First-principles data

Calculations on AgCd2GaS4 (space group Pmn21) with HSE06 yield an E$_f$ of -0.71 eV per atom.